DFT results

- Pd4Cu3Sn2 (C2/m): DFT-PBEsol Debye temperature from elastic constants 292.7 K
- monoclinic In3GaSe2S2 (Pm, No. 6), neutral In antisite on the Ga site (next to 1 In and 3 S), 32-atom cell, from the pure elements: SOGGA (remark: doubtful: it includes the strain energy of another functional's geometry) E_f 0.03 eV
- galaxite (MnAl2O4): MACE-MPA-0 (machine-learned potential) (remark: not the ground state) mean atomic volume 10.2 A^3/atom
- monoclinic HfTi4C2N3 (C2/m, No. 12), (001) face, 14.5 Å film: DFT-HSE06 calculated band gap E_g 0.00 eV
- Li2Ba2ThS5 (C2/m), (100) surface, 12.0 Å film: DFT-PBEsol E_vac − E_CBM 2.93 eV
- Sr3PdGa3 (P-1): vdW-DF-cx density of states within about 0.4 eV of the Fermi energy 0.715 states/eV per atom
- tetragonal CaCoNiSi2 (I-4m2, No. 119), (100) face, 7.7 Å film: rMS-RPBEl (remark: doubtful: the cells may differ in a second way, such as a distortion that only some of them made, so their differences needn't come from the stated change) density of states within about 0.2 eV of the Fermi energy 0.631 states/eV per atom
- monoclinic MgZn5S2Se4 (Cm, No. 8): DFT-PBEsol conduction-band effective mass 0.13 m₀
- tetragonal ordered Rb0.8K0.2I (I4/mmm, No. 139), (001) face, 18.1 Å film: DFT-HSE06 average nearest-neighbor distance 3.659 angstrom, z_max − z_min of the slab's atomic positions 14.78 angstrom, minimum atomic pair distance r_min 3.600 angstrom
- cubic LaRh3B (Pm-3m, No. 221): DFT-r2SCAN density of states within about 0.4 eV of the Fermi energy 0.571 states/eV per atom
- tetragonal TiNb (I4/mmm, No. 139), (110) face, 8.2 Å film: DFT-PBEsol density of states within about 0.2 eV of the Fermi energy 1.412 states/eV per atom
- tetragonal Ca3La4 (I4/mmm, No. 139), (101) face, 7.4 Å film: r2SCAN+D3(BJ)+SOC (remark: doubtful) density of states within about 0.2 eV of the Fermi energy 1.515 states/eV per atom
- SrScP, (100)-oriented film, about 10 Å thick (on the ordered crystal's own axes), with Y for the outermost Sc: DFT-r2SCAN density of states within about 0.2 eV of the Fermi energy 0.646 states/eV per atom
- α-La2W2O9, Pb dopant on a La site (site 2 of 2), 1 in 4: WC (remark: doubtful: it includes the strain energy of another functional's geometry) substitutional energy 8.08 eV
- ZnSiO3 (R3m), N substituting for O (site 1 of 3), 8.33% N: vdW-DF2 calculated electronic gap between occupied and empty levels 0.755 eV
- scheelite-type ErVO4, (001) face, 5.5 Å film: DFT-r2SCAN largest single-site spin moment (m_max) 2.949 μB
- Nb4AlC3 MAX phase: r2SCAN+rVV10 density of states within about 0.4 eV of the Fermi energy 0.312 states/eV per atom
- rhombohedral Cd4Hg3S6Se (R3m, No. 160), neutral Se antisite on the S site (site 1 of 6), 42-atom cell, from the pure elements: DFT (LDA) (remark: doubtful: it includes the strain energy of another functional's geometry) E_f 0.19 eV
- Rb2PdCl4F2 (C2/m), Cu substituting for Pd, 1 in 4: DFT-r2SCAN unit-cell parameter a 11.86 angstrom, b lattice parameter 6.691 angstrom, c 6.900 angstrom, mean dopant-site bond length (CN = 2) 1.897 angstrom, lattice volume change on a per-atom basis -1.081 %
- Ba4HfO6 (R-3c), Ta substituting for Hf, 1 in 4: SOGGA net spin magnetization integrated over the cell 1 μB, largest single-site spin moment (m_max) 0.093 μB
- tetragonal Rb2CaCl2I2 (I4/mmm, No. 139): DFT-r2SCAN unit-cell parameter a 5.379 angstrom, c 18.59 angstrom
- CdZnSi2As4 (I-4): HSEsol m_h* (harmonic average over directions) 0.229 m₀
- orthorhombic CaCuAl (Pnma, No. 62), (100) face, 3.5 Å film: DFT-r2SCAN work function Φ 3.08 eV
- triclinic Ru5PtAg4Cu4 (P-1, No. 2): optB88-vdW (remark: doubtful: it includes the strain energy of another functional's geometry) enthalpy of mixing ΔH_mix from the C2/m end members Pt3Ag2Cu2 and Ru3Ag2Cu2 11.22 meV per atom